1. trigonal GaAlN$_2$ in P3m1: HSE06 (remark: with a line 90% as strong at 607 cm⁻¹) HSE06 frequency of the most intense IR mode 646 1/cm
2. rhombohedral ScZrAs$_2$ in R$\bar{3}$m, spin-orbit: if heavy: phonons alone in r2SCAN, at 300 K intrinsic (phonon-limited) resistivity ρ at 300 K 24.54 μΩ cm, electron mean free path λ at 300 K (r2SCAN, with any SOC correction) 5.9 nm